Computed values

crystal; space group; case; functional; remark; result
IGZO (InGaZnO4); P2/m; O(i)-Al(Zn) pair, ordered Ga and Zn rows, Q = +1, site: O, coordination: 2 × Ga (d = 1.89–1.90 Å) + 2 × Zn (d = 1.99–2.34 Å); r2SCAN meta-GGA; such values missed their lab check; "O 1s EB(defective) − EB(pristine) in the initial-state picture for an atom 1.0 Å from the defect centre 2.35 eV; O 1s EB(defective) − EB(pristine) in the initial-state picture for an atom 1.8 Å from the defect centre 0.04 eV; initial-state O 1s BE shift vs. pristine bulk (one atom at 2.0 Å from the defect center, lower-valued of 2 distinct environments there) 0.25 eV; initial-state chemical shift of the oxygen 1s binding energy, referenced to the perfect lattice, for the atom with the higher value of 2 distinct kinds lying 2.0 Å from the centre of the defect 2.01 eV; O 1s EB(defective) − EB(pristine) in the initial-state picture for an atom 2.1 Å from the defect centre 0.40 eV; O 1s EB(defective) − EB(pristine) in the initial-state picture for an atom 2.8 Å from the defect centre 0.30 eV"
bare (111) face of copper; -; "reaction Hf(NMe2)4 → Hf(NMe2)3* + NMe2* (Hf(NMe2)4 = tetrakis(dimethylamido)hafnium) at a full inhibitor layer of ethanol (bound by EtOH → C2H5O* + ½ H2; 4.7 per nm²), less one molecule per cell,, 1.48 nm² periodic slab, gas held at 10 Pa"; transition-state theory on rev-vdW-DF2//r2SCAN+rVV10; "not checked against measurements; a product has no bond to the surface, and might desorb; an unconfirmed saddle; includes a rearrangement of the surface; the inhibitors move aside, over an unknown barrier; the product can fall back, so it assumes a further step that takes 1 s; with estimated vibrations"; "log10(r_net / s⁻¹) per site at 150 °C, competing reactions neglected -10.8; log10(r_net / s⁻¹) per site at 250 °C, competing reactions neglected -10.2; log10(r_net / s⁻¹) per site at 350 °C, competing reactions neglected -11.4"
the gas-phase silylation SiCl(CH3)3 + Si2H6 → CH3Si(CH3)2SiH3 + SiH3Cl; -; -; r2SCAN-D4//ωB97X-D3(BJ); not checked against measurements; enthalpy change from reactants to products at 298 K 32.7 kJ mol⁻¹
CoSi2; Fm-3m; Mn on Si's site; DFT (PBEsol); it's magnetic in only some functionals; local magnetic moment of the Mn defect atom, positive when parallel to the cell's total moment 1.57 Bohr magnetons
O at the Σ11 (113)[1-10] symmetric tilt grain boundary in fcc Ir; -; substituting for Ir, 8.16 solute atoms per nm²; r2SCAN meta-GGA; the solute changed the boundary's structure; "shortest oxygen-iridium distance 1.98 Å; O solute Bader net charge -0.88 e; extra boundary-normal displacement of the grains compared with the clean boundary (positive = expansion) -0.39 Å"
the reaction SiBrI2* → SiBrI* + I* on Si-terminated TaSi2(10-12); -; -; harmonic transition-state theory on optB88-vdW//rev-vdW-DF2; the same calculation in rev-vdW-DF2 missed its lab check on barriers; "log10 kf(200 °C) in s⁻¹ 11.7; log10 kf(300 °C) in s⁻¹ 11.8; log10 kf(400 °C) in s⁻¹ 11.9"
the gas-phase dissociation B(SiMe3)Cl2 → BCl2 + SiMe3; -; -; r2SCAN-D4//ωB97X-D3(BJ); not checked against measurements; bond dissociation energy at 0 K 3.51 eV
antipolar Pbca phase of HfO2 with 6.25% Si substitution on the cation sublattice; -; epitaxially strained to the (111) plane of the polar phase at -2% biaxial strain, in its own lowest-energy orientation, single Hf30Si2O64 SQS; r2SCAN meta-GGA; not checked against measurements; "minimum pseudocubic lattice parameter 4.972 Å; intermediate-length cell edge in the pseudocubic setting 5.023 Å; long-axis lattice parameter of the pseudocubic cell 5.186 Å"
rutile TiO2 with 2 Al for Ti and 1 O vacancy in 12 formula units; -; lowest arrangement found, stress-free, space group Pm; HSE06 on r2SCAN+rVV10 geometries; not checked against measurements; calculated band gap 3.55 eV
RuCp2 adsorbed on bare bixbyite In2O3(111); -; non-dissociative adsorption, θ = 0.56 nm⁻²; HSE06-D3//r2SCAN+rVV10; not checked against measurements; adsorption energy (negative if bound) -1.17 eV
gaseous Al(tBu)Cl2; -; name: (tert-butyl)dichloroaluminium; r2SCAN-D4//ωB97X-D3(BJ); this method's mean absolute error is over its lab check's limit; IP_vert 9.22 eV
Mo(110)/BCC Ta(110) coincidence interface doped with Cl; -; 1 solute per 0.63 nm², 9:8 surface unit cell match, twist angle 19.5°, Ta strain 1.1% and 1.1%; DFT (PBEsol); "the same calculation in r2SCAN missed its lab check; an idealized interface, with no sites tried inside the Ta; an atom of the conductor has entered the other material"; effect of solute on work of separation, per solute atom, Rice-Wang (positive = cohesion-enhancing, negative = embrittling), Ta-side fracture surface carrying the solute -5.63 eV